Computed values

| crystal | space group | system | functional | remark | result |
|---|---|---|---|---|---|
| Si on Ga's site with added H near the interface of Al2O3 on GaN(0001) | - | 0.9 Å into the GaN from interface 1, the Ga face, (0001), of GaN against Al2O3 | TASK | one site in one model; one charge is only metastable; the passivant doesn't stay bonded at the defect; the same calculation in HSE06 missed its lab check | E$_t$ − E$_v$ (+2/+1), GaN 3.84 eV |
| reaction SiH$_3$Cl* → SiH$_3$* + Cl* on Ru/Si-terminated CsCl-type RuSi(110) precovered with 12.3 F per nm² | - | 0.97 nm² cell | RPBE//rev-vdW-DF2 | the surface itself rearranges; the layer rearranges into a lower form than its reference; the layer has a lower arrangement that the search missed; the barrier may be far too high, as the path may not begin at the reactant's lowest pose; counts from the reactant's rearranged layer; the top may be too high, as its layer is in a higher form than the reactant's; may include a further rebuilding of the surface; only an estimate, as no saddle converged | E$_a$,rev (from separately adsorbed products) 1.29 eV |
| 3C-silicon carbide | - | substitutional Be on the Si site (Be$_{Si}$), 3C polytype, charge -1, spin 1/2, about C3v symmetry, nucleus: Be with 3 C at 1.82 to 1.83 Å, part of the defect, 2.3 Å from the atom with the most spin | r2SCAN on HSE06 geometries | - | isotropic hyperfine coupling constant for ⁹Be 3.53 MHz; axial component b of the beryllium-9 hyperfine tensor (A∥ = A$_{iso}$ + 2b) -1.31 MHz; ⁹Be quadrupole coupling constant 1.66 MHz; N↑ − N↓ in the atom's Voronoi cell 0.046 electrons |
| reactant complex of the gas-phase reaction Mo(MeCp)(CO)(NO) + Si(OH)3(Si(OH)3) → Mo(Si(OH)3)2(MeCp)(CO)(NO) | - | singlet; second reactant: a molecular model of an oxygen vacancy, which is an Si-Si bond; surface modeled: silica | ωB97M-V//ωB97X-D3(BJ) | not checked against measurements | ΔH(298 K) relative to separated reactants -143.9 kJ mol⁻¹ |
| magnesium-doped 4H-SiC (P6_3mc) containing 3.0×10²¹ cm⁻³ of substitutional Mg_C (6.25% of that sublattice) | - | periodic array of neutral dopants, site beside 4 Si (quasi-cubic), at the undoped r2SCAN lattice, site symmetry 1, no spin-orbit coupling | r2SCAN meta-GGA | not checked against measurements; the structure may be peculiar to so small a cell; another form is close in energy, and other methods may prefer it | calculated gap between occupied and unoccupied bands of the doped supercell at the sampled k-points 0.193 eV |
| monoclinic ZrO2 | P21/c | Cl on O's site next to Ta on Zr's site, charge 0, spin 1, on the O site with 3 Zr at a mean 2.09 Å, about C1 symmetry, nucleus: Cl with 1 Ta at 2.36 Å, 2 Zr at 2.44 to 2.61 Å and 3 O at 2.65 to 2.71 Å, part of the defect, 2.36 Å from the atom with the most spin | r2SCAN on HSE06 geometries | the sign means little, as η is near 1 | ³⁵Cl NQCC 11.2 MHz |
| gaseous HfF2(NMe2)2 | - | name: bis(dimethylamido)difluorohafnium | G0W0@ωB97X-D3(BJ)//ωB97X-D3(BJ) | not checked against measurements | binding energy of occupied level 1, counted from the highest, with levels of like energy grouped 8.7 eV; binding energy of occupied level 2, counted from the highest, with levels of like energy grouped 9.0 eV; binding energy of occupied level 3, counted from the highest, with levels of like energy grouped 11.7 eV; binding energy of occupied level 4, counted from the highest, with levels of like energy grouped 13.3 eV; binding energy of occupied level 5, counted from the highest, with levels of like energy grouped 13.5 eV; binding energy of occupied level 6, counted from the highest, with levels of like energy grouped 14.1 eV |
| Si$_2$H$_6$(ads) → SiH$_3$SiH$_2$(ads) + H(ads) on TiSi(210) (Si termination, b < c < a setting) | - | - | harmonic transition-state theory on RPBE//rev-vdW-DF2 | the barrier may be far too high, as the path may not begin at the reactant's lowest pose; no saddle, as the path falls straight to the products | log10 of the reactive sticking coefficient at 300 °C -1.0 |
| amorphous Hf$_2$Si$_2$O$_5$N$_2$ network | - | reaction Hf-O + NH3 → Hf-NH2 + H-O of one molecule with one Hf-O bond, at one 2.33 Å bond picked as typical, with the attacked Hf bonded to 5 O and 2 N, and the leaving O to 1 Si and 2 Hf at angles of 87° and 108° to the bond | r2SCAN+rVV10 | this method missed its lab check on reaction energies; a learned potential made the glass; other bonds change too; the search is unsure in glasses with a metal; the attacked bond doesn't fully break | reaction energy relative to the gas-phase molecule and the pristine glass (negative = exothermic) 0.89 eV |
| gallium zinc oxide (amorphous, 1 Ga per 1 Zn) | - | O atom (bonded to 2 Ga and 1 Zn; 3.62 Å from the defect) at interstitial H (charge -1; as H on metal; nearest metals Zn at 1.6 Å, Zn at 1.8 Å, Ga at 3.1 Å, Ga at 3.2 Å and Zn at 3.3 Å) | r2SCAN meta-GGA | not checked against measurements; a learned potential made the glass; usually not the lowest form at this charge; without the cell's charged background, about 0.2 eV higher per unit of positive charge; with the core hole its sign may differ | initial-state chemical shift of the O 1s binding energy from its mean in the defect-free film 0.01 eV; ΔE$_B$(O 1s, initial state) with respect to the same site in the defect-free cell 0.15 eV |
| c-[C(CH$_2$CH)CHCHCHCH]* + O* → c-[C(CH$_2$C)CHCHCHCH]* + OH* on Ir(100) | - | - | RPBE//rev-vdW-DF2 | a lower minimum lies just before the saddle | E$_{TS}$ − E$_{IS}$, with the reactants adsorbed separately as the initial state 0.55 eV |
| reaction Cu(hfac)* + H* → Cu* + Hhfac* on Al/Cu-terminated η2-CuAl(001) (axes b < c < a) | - | Hhfac: hexafluoroacetylacetone (enol), hfac: hexafluoroacetylacetonate | rev-vdW-DF2 | the saddle is only one stage's, and another may be higher; DFT didn't follow the whole path | r(Cu···O) of the scissile bond in the transition structure 2.00 Å; O-H bond length in the transition state (forming bond) 1.37 Å; imaginary frequency of the transition state (magnitude, rigid slab) 1122 1/cm; net QTAIM charge on the adsorbate in the transition state -2.31 e; zero-point energy contribution to the forward activation barrier -0.07 eV |
| amorphous In-Ga-Zn oxide (In:Ga:Zn = 1:1:4) | - | Zn atom (with a share of the trapped electrons; neighbours O at 2.01, 2.02 and 2.03 Å; nearest metal Zn at 2.59 Å; 4.01 Å from the defect) at interstitial H (charge -1; as a hydroxyl; nearest metals Zn at 2.3 Å, Zn at 2.5 Å, Zn at 2.5 Å, Zn at 2.6 Å and Ga at 2.9 Å) | HSE06 on r2SCAN geometries | such values missed their lab check; a learned potential made the glass; it may ionize in a larger cell; metals trap two of the electrons, and in HSE06 such forms are almost never as stable as charge +1; includes a lasting rearrangement of the glass; the sign means little, as η is near 1 | QCC C_Q for Zn-67 -13.5 MHz; η (EFG) 0.93 |
| bare CoSi2(111), ending in a Si-Co-Si trilayer | - | ordered monolayer of the phosphonic acid C8H19O3P (R-PO(OH)2 → RPO3H* + ½ H2, R = octyl), 3.28 molecules per nm², 2 per cell | rev-vdW-DF2 | not checked against measurements | work function of the unfunctionalized surface 5.32 eV |
| α-quartz germania | P3$_1$21, #152 | Hf–N defect pair (Hf$_{Ge}$–N$_{O}$), charge +1, spin 1, about C1 symmetry, nucleus: Hf with 4 O at 1.90 to 2.27 Å and 1 N at 2.35 Å, part of the defect, 2.35 Å from the atom with the most spin | DD-PBE0 on HSE06 geometries | - | N↑ − N↓ in the atom's Voronoi cell -0.017 electrons |
| amorphous mixed oxide of indium, gallium and zinc in the atomic proportions 3:2:1 | - | Ga atom (bonded to 4 O; 3.84 Å from the defect) at an O vacancy with one H 2.9 Å away (charge -1; as H on metal; the missing O was bonded to 1 In, 1 Ga and 2 Zn; the metals nearest to the vacant site are Ga at 1.7 Å, In at 1.9 Å, Zn at 2.2 Å, Zn at 2.3 Å and In at 3.6 Å) | r2SCAN meta-GGA | such values missed their lab check; a learned potential made the glass; it may ionize in a larger cell; metals trap two of the electrons, and in HSE06 such forms are almost never as stable as charge +1 | nuclear quadrupole coupling constant C_Q of ⁷¹Ga 13.1 MHz; η (EFG) 0.10 |
| OH-terminated α-cristobalite SiO$_2$(101) with 4.9 single Si-OH groups per nm² | - | band of the rock of CH3 bonded to N (the 3rd highest in wavenumber of 3 such; 4 modes per cell) at the reacting site after the step O-SiMe3* + ZrCp(NMe2)3 → O-Zr(C5H5)(NMe2)2* + SiMe3(NMe2) (earlier: SiMe3(NMe2) binds at O-H and loses NMe2 as HNMe2), 1.6 nm² cell | r2SCAN+rVV10 | not checked against measurements; the product may have lower forms | infrared band strength per cell for out-of-plane polarisation 14 km/mol |
| bare Au(111) surface | - | ordered monolayer of the sulfonic acid C12H26O3S (R-SO3H → RSO3* + ½ H2, R = dodecyl) | BEEF-vdW on rev-vdW-DF2 geometries | this kind of calculation missed its lab check; without the herringbone reconstruction | most stable coverage by energy per molecule (among 3.43, 3.92 and 4.58) 3.43 molecules/nm² |
| interstitial H in amorphous In-Hf-Zn oxide (In:Hf:Zn = 3:1:2) | - | - | DD-PBE0 | a learned potential made the glass; not checked against measurements; some of its traps are shallow in r2SCAN, and may ionise in a larger cell | site-to-site variation (standard deviation) of the +1/-1 defect level 0.21 eV; spread (1σ) of the +1/-1 defect transition level over sites, once any downhill hop has occurred in each charge state 0.19 eV |
| amorphous InGaZnO4 with 6.9 OH per nm² | - | surface O atom (bonded to 2 Zn, and to B of the adsorbate; 0.1 Å below the adsorbate-free surface's top heavy atom) beside the adsorbed product of the step O-H* + O-BCl2* → (O)2BCl* + HCl (earlier: BCl3 binds at O-H and loses Cl as HCl), coverage 0.86 per nm² | HSE06 ΔSCF on r2SCAN+rVV10 geometries | its lab check passed, but had no case like this; one small patch, and a learned potential made the glass; the surface is metastable, as it has a lower form; the product may have lower forms | E$_B$(O 1s) (adsorbate-free surface E$_{vac}$ = 0, calibrated to one experimental line) 535.85 eV; XPS chemical shift of O 1s from the substrate component 1.31 eV |
| diffusion of the pair of substitutional Ti and a vacancy on Cu sites along the (211) twin boundary in θ-CuAl2 | - | - | RPBE | not checked against measurements; the defect's lowest form includes an antisite, and might come apart | energy of the defect at the boundary minus that of the same defect in bulk CuAl$_2$ -0.68 eV |
| ordered In$_{0.75}$Al$_{0.25}$As | P-43m, #215 | substitutional Ag on the Al site (Ag$_{Al}$), an ordered alloy | r2SCAN+rVV10 | this charge state isn't settled | QTAIM charge of the Ag atom with the defect in the 0 charge state 0.13 e |
| IrCl3* ⟶ IrCl2* + Cl* on a 19.1 nm⁻² Ir-precovered, Si-terminated IrSi(011) surface (b < a < c) | - | surface cell area 1.57 nm² | optB88-vdW//rev-vdW-DF2 | the same calculation in rev-vdW-DF2 missed its lab check on clean surfaces' barriers; the surface itself rearranges; an adsorbed state may be short-lived; it may split as it lands | E$_a$ from the adsorbed reactant 0.12 eV |
| bare Al(111) surface | - | ordered monolayer of the amine C6H7N (R-NH2 → RNH2*, R = phenyl), 4.84 molecules per nm², 2 per cell | optB88-vdW on rev-vdW-DF2 geometries | not checked against measurements; noisy by about 0.05 eV | work function of the unfunctionalized surface 4.21 eV |